Calculated properties

Within r²SCAN, an O atom (bonded to 2 Ga and 1 Zn; 2.81 Å from the defect) at an O vacancy holding two H (charge +2; as one H on metal and a hydroxyl; the missing O was bonded to 1 In, 1 Ga and 2 Zn; nearest metals Ga at 1.9 Å, Zn at 2.1 Å, Zn at 2.5 Å, In at 2.6 Å and Ga at 3.5 Å) in amorphous InGaZnO4 (cooled at 3 K/ps) (remark: such values missed their lab check; a learned potential made the glass; includes a lasting rearrangement of the glass) is found to have a quadrupole coupling C_Q of ¹⁷O of 3.95 MHz and a field-gradient asymmetry η of 0.52.

Within transition-state theory on rev-vdW-DF2//r2SCAN+rVV10, the reaction Hf(NMe2)4 → C8H23HfN4* + H* (by C-H scission; Hf(NMe2)4 = tetrakis(dimethylamido)hafnium) at a full inhibitor layer of CF3COOH (bound by CF3COOH → C2O2F3* + ½ H2; 6.1 per nm²) on Cu(111) (clean surface) (1.48 nm² slab cell, gas phase at 10 Pa) (remark: not checked against measurements; a higher saddle may lie on the way; a surface atom is drawn up, over an unknown barrier; an unconfirmed saddle; the adsorbed precursor is ionized, so this holds only at about one per cell; the inhibitors move aside, over an unknown barrier; with estimated vibrations) is found to have a Arrhenius activation energy of the reaction from the adsorbed state (250 °C) of 3.29 eV and a log10 of the rate constant of the reaction from the adsorbed state in s⁻¹ (250 °C) of -21.7.

An In atom (neighbours O at 2.14, 2.20, 2.21, 2.29 and 2.34 Å; H at 1.81 Å; nearest metal Zn at 2.96 Å; 1.81 Å from the defect) at interstitial H (charge -1; as H on metal; nearest metals In at 1.8 Å, In at 2.3 Å, In at 2.4 Å, Zn at 2.7 Å and In at 3.4 Å) in amorphous In-Ga-Zn oxide (In:Ga:Zn = 5:1:3) was studied in HSE06 on r2SCAN geometries (remark: such values missed their lab check, which had only other elements; a learned potential made the glass; usually not the lowest form at this charge; includes a lasting rearrangement of the glass; the sign means little, as η is near 1), where its quadrupole coupling C_Q of ¹¹⁵In equals 216 MHz and its field-gradient asymmetry η equals 0.91.

Within optB88-vdW//rev-vdW-DF2, Ru(10-11) with adsorbed CH3NC(CH2)NCH (remark: the same calculation in rev-vdW-DF2 missed its lab check) is found to have a formation energy (against CH4(g), NH3(g) and H2(g)) of 3.41 eV.

A Si atom (bonded to 3 H and N, and to N of the surface) of intact adsorbed SiH3(NiPr2) on pristine TiN (100) facet (surface coverage 0.86 nm⁻²) was studied in PBEsol ΔSCF on r2SCAN+rVV10 geometries (remark: its lab check passed, but had no case like this), where its core-level Si 2p3/2 binding energy (from the Fermi level, calibrated to one measured line) equals 101.47 eV.

The reaction Mg (adatom) + In (top layer) → Mg (top layer) + In (adatom) (an adatom's exchange into the top layer) on clean InP(110) (1.47 nm² cell) was studied in HSE06-D3(BJ)//r2SCAN+rVV10 (remark: not checked against measurements), where its reaction energy equals -0.72 eV.

one Zn atom on a free-standing trigonal-prismatic (1H) WSe2 monolayer with two adjacent Se top-bottom pairs missing was studied in HSE06+rVV10 on r2SCAN+rVV10 geometries (remark: not checked against measurements), where its barrier to pass through the sheet from where it lands equals 1.00 eV.

hydrolysis of the Si–N bond in the silicon nitride cluster model Si(NH2)3-NHSi(OH)3 by water in aqueous solution (associative pathway in pure water, 3 extra explicit H2O) was studied in PBE0-D3(BJ)/SMD//B3LYP-D4 (remark: this method missed its lab check; probably overstates the barrier, as another protonated group would leave first; ωB97M-V's Si-N barriers are far below those from measured etch rates), where its Gibbs energy barrier at 25 °C (largest rise from the reactants or any minimum reached first, even off the path) equals 51.8 kJ/mol and its log10 of the Eyring rate per bond in s⁻¹ (25 °C, in pure water) equals 3.7.

Within r2SCAN ΔSCF on r2SCAN+rVV10 geometries, a C atom (in C4F5; bonded to 2 F and C, and to Ir of the surface) of reacted hexafluorobutadiene (split into F (on Ir) and C4F5 (on Ir and O)) on Ir(111) with one fcc-bound O atom per four top-layer Ir atoms (2×2 periodicity) (surface coverage 0.98 nm⁻²) (remark: not checked against measurements; other products may be lower) is found to have a core-level C 1s binding-energy shift (relative to C bonded to 2 F and C in gaseous C4F6, after adding the adsorbate-free surface's work function) of -3.08 eV, an initial-state part of the C 1s shift (relative to C bonded to 2 F and C in gaseous C4F6, after adding the adsorbate-free surface's work function) of -0.15 eV and a final-state (screening) part of the C 1s shift (relative to C bonded to 2 F and C in gaseous C4F6, after adding the adsorbate-free surface's work function) of -2.93 eV.

Within r2SCAN+rVV10, the reaction N-H* + HfCl4 → N-HfCl3* + HCl at a full inhibitor layer of acetic acid (bound by AcOH + NH2* → C2H3O2* + NH3; 4.3 per nm²) on amorphous Si3N4 with 4.3 NH2 and 4.3 NH per nm² (1.16 nm² cell) (remark: one patch of a glass that a learned potential made; the slab has a lower form) is found to have a Bader charge of the reacting H atom at the transition state of 0.43 e, a Bader charge of the reacting Hf atom at the transition state of 2.51 e and a Bader charge of the reacting Cl atom at the transition state of -0.56 e.

Si(100)-(2×1) with one H on each dimer atom and adsorbed C2H4 (coverage 0.85 per nm², reacted: C2H5 (with H from the surface, on Si)) was studied in rev-vdW-DF2//r2SCAN+rVV10 (remark: not checked against measurements; other products may be lower), where its reactive adsorption energy from the gas (negative if exothermic) equals -1.53 eV.

A Sb atom occupying a S lattice site in wurtzite cadmium sulfide in P6_3mc was studied in DD-RSH-CAM (remark: a further charge may be stable; this method missed its lab check), where its highest stable charge equals 3 e and its lowest stable charge equals -1 e.